DFT results

At the DFT-PBEsol level, orthorhombic Bi₂Se₃ (-0.75% axial strain in the [010] direction) shows a strain energy of 0.300 meV/atom and a uniaxial stress (tension positive) of -0.449 GPa.
At the DFT (LDA) level, Al₂BAs₃ in No. 44 (shear strain of +0.75% between the [001] and [100] directions) shows a strain energy of 0.229 meV/atom and a tangential stress of 0.505 GPa.
At the PET-OMat-S (machine-learned potential) level, Ca2Ti2As2OCl2 in I4/mmm (+0.75% biaxial strain in the (001) plane) shows a strain energy of 1.235 meV/atom and an average in-plane stress (tensile positive) of 1.331 GPa.
According to DFT-r2SCAN, In₂Al₄P₃Sb₃ in No. 156 (biaxial ε∥ = -2%, (0001) plane) has a strain energy of 9.227 meV/atom and an average in-plane stress (tensile positive) of -2.858 GPa.
According to PET-MAD-S 1.6 (machine-learned potential), SrCu₂O₃ (strontium copper oxide) in No. 59 (biaxial ε∥ = -0.8%, (010) plane) has a strain energy of 0.972 meV/atom and an average in-plane stress (tensile positive) of -1.478 GPa.
According to DFT-PBEsol, TiSn₃S₇Se in No. 160 (+2% axial strain in the [0001] direction) has a strain energy of 2.027 meV/atom and a uniaxial stress (tension positive) of 1.498 GPa.
According to rVV10, C5H4N2O3S2 in P-1 (-3.6% biaxial strain in the (001) plane) has a strain energy of 4.116 meV/atom and an average in-plane stress (tensile positive) of -1.737 GPa.
According to MACE-MPA-0 (machine-learned potential), intermetallic HfScRu in No. 47 (+1.5% uniaxial deformation along [010], cell otherwise fixed) has a strain energy of 2.498 meV/atom and a uniaxial stress (tension positive) of 2.814 GPa.
At the SevenNet-l3i5 (machine-learned potential) level, Ta₁₂RhAuSb₂ (tantalum rhodium gold antimonide) in No. 25 (biaxial ε∥ = -0.8%, (001) plane) shows a strain energy of 2.481 meV/atom and an average in-plane stress (tensile positive) of -2.719 GPa.
At the r2SCAN+D4 level, 3R-LaCuO₂ (biaxial ε∥ = -1.6%, (101̄0) plane) shows a strain energy of 5.787 meV/atom and an average in-plane stress (tensile positive) of -3.271 GPa.
At the PET-OMat-S (machine-learned potential) level, triclinic CuWO4 in P-1 (+1.2% biaxial strain in the (001) plane) shows a strain energy of 2.040 meV/atom and an average in-plane stress (tensile positive) of 2.248 GPa.
According to SevenNet-l3i5 (machine-learned potential), intermetallic CrPt in No. 51 (biaxial ε∥ = -1%, (001) plane) has a strain energy of 3.679 meV/atom and an average in-plane stress (tensile positive) of -4.357 GPa.
According to PET-MAD-S 1.6 (machine-learned potential), CdBe₄S₃Te₂ in No. 44 (shear strain of +1.12% between the [001] and [100] directions) has a strain energy of 0.407 meV/atom and a tangential stress of 0.567 GPa.
According to rVV10, C4H6N6O3 in C2/c (+2.4% biaxial strain in the (001) plane, other dimensions held) has a strain energy of 1.836 meV/atom and an average in-plane stress (tensile positive) of 1.166 GPa.
At the PET-MAD-S 1.6 (machine-learned potential) level, Ba₂LaTaO₆ (barium lanthanum tantalum oxide) in No. 14 (ε_biax = +2.4% in the (010) plane, all other strains zero) shows a strain energy of 16.12 meV/atom and an average in-plane stress (tensile positive) of 6.263 GPa.
According to MACE-MPA-0 (machine-learned potential), NaB₆C in No. 38 (biaxial ε∥ = +1%, (001) plane) has a strain energy of 2.060 meV/atom and an average in-plane stress (tensile positive) of 4.044 GPa.
At the DFT-r2SCAN level, CaCu₆As₂ (calcium copper arsenide) in No. 123 (shear strain of +1.12% between the [110] and [001] directions) (remark: doubtful: the k-mesh, or the interpolation on it, may be too coarse) shows a strain energy of 0.006 meV/atom and a tangential stress of 0.090 GPa.
At the PET-OMat-S (machine-learned potential) level, Ga₂BPAs₂ in No. 44 (biaxial ε∥ = +2%, (001) plane) shows a strain energy of 6.900 meV/atom and an average in-plane stress (tensile positive) of 2.763 GPa.
According to PET-OMAD-S (machine-learned potential), TlInB₂O₆ in No. 148 (biaxial ε∥ = -2%, (112̄0) plane) has a strain energy of 6.078 meV/atom and an average in-plane stress (tensile positive) of -4.524 GPa.
According to DFT-r2SCAN, ordered GaP₀.₂₅As₀.₂₅Sb₀.₅ in No. 8 (shear strain of +6.75% between the [001] and [010] directions) has a strain energy of 15.11 meV/atom and a tangential stress of 2.860 GPa.
At the PET-OMat-S (machine-learned potential) level, NaSr2Fe2N3 in C2/c (-4.5% uniaxial strain along [100]) shows a strain energy of 5.579 meV/atom and a uniaxial stress (tension positive) of -2.425 GPa.
At the PET-OMat-S (machine-learned potential) level, intermetallic TaVNi₆ in No. 25 (ε_biax = +3.6% in the (010) plane, all other strains zero) shows a strain energy of 43.02 meV/atom and an average in-plane stress (tensile positive) of 15.06 GPa.
At the DFT-r2SCAN level, intermetallic Hf₃FeRh₂ in No. 123 (biaxial ε∥ = +1.2%, (001) plane) (remark: doubtful) shows a strain energy of 2.223 meV/atom.
At the DFT-PBEsol level, AuInGeSe₂S₂ in No. 5 (+1.6% uniaxial deformation along [100], cell otherwise fixed) shows a strain energy of 1.769 meV/atom and a uniaxial stress (tension positive) of 1.570 GPa.
According to PET-OMAD-S (machine-learned potential), CuAu-ordered CuInS₂ in No. 115 (biaxial ε∥ = -1.6%, (001) plane) has a strain energy of 2.357 meV/atom and an average in-plane stress (tensile positive) of -1.121 GPa.
At the DFT-r2SCAN level, K₄Au₂PBi in No. 38 (+1% axial strain in the [100] direction) shows a strain energy of 0.105 meV/atom and a uniaxial stress (tension positive) of 0.120 GPa.
According to rVV10, C₆H₃I₂NSe₃ in No. 2 (+3% axial strain in the [010] direction) has a strain energy of 0.506 meV/atom and a uniaxial stress (tension positive) of 0.285 GPa.
At the SevenNet-l3i5 (machine-learned potential) level, ordered CuIn₀.₂₅Ga₀.₂₅Al₀.₅S₂ in No. 38 (+1% axial strain in the [100] direction) shows a strain energy of 0.519 meV/atom and a uniaxial stress (tension positive) of 0.858 GPa.
According to DFT-PBEsol, intermetallic ReAu₃Cu in No. 15 (ε_biax = -3% in the (100) plane, all other strains zero) (remark: doubtful) has a strain energy of 43.87 meV/atom.
At the PET-OMAD-S (machine-learned potential) level, A15 Ti₃Pt (shear strain of +0.75% between the [110] and [001] directions) shows a strain energy of 0.216 meV/atom and a tangential stress of 0.585 GPa.
According to SevenNet-l3i5 (machine-learned potential), Sr4NbSb3O14 in Cm (+2% biaxial strain in the (001) plane) has a strain energy of 8.450 meV/atom and an average in-plane stress (tensile positive) of 4.496 GPa.
At the DFT-PBEsol level, VTi₂Si₂C₅ in No. 156 (ε_biax = +3% in the (112̄0) plane, all other strains zero) (remark: doubtful) shows a strain energy of 26.72 meV/atom.